Calculated properties

formula & system & functional & remark & reaction barrier referenced to the separately adsorbed reactants [eV] \\
\hline
reaction Rh(MeCp)(chd)* + O* → Rh(MeCp)* + cyclo[CH(O)CH2CH2CHCHCH]* on Rh(111) precovered with 7.6 O per nm² & 1.57 nm² cell, chd: 1,3-cyclohexadiene & RPBE//rev-vdW-DF2 & includes a transfer of charge that depends on the cell, and is probably overstated; the layer has a lower arrangement that the search missed; the layer rearranges into a higher form than its reference, and a lower one may exist; the search may have missed a lower arrangement of the layer; the path may rise further; only an estimate, as no saddle converged & 1.97 \\
the reaction Co(Me-amd)* + H* → Co* + HMe-amd* on Co/Si-terminated CoSi2(110) & HMe-amd: N,N'-dimethylacetamidine, Me-amd: N,N'-dimethylacetamidinate & rev-vdW-DF2 & this method missed its lab check & 1.04 \\